compound; space group; case; functional; result
NaLi2F3; #10; -1% isotropic strain within the (010) plane; GGA-PBEsol; average volume per atom 9.5 Å3/atom
TiSiC2; #156; +2.4% isotropic strain within the (0001) plane; RPBE; computed E_g (direct) 1.177 eV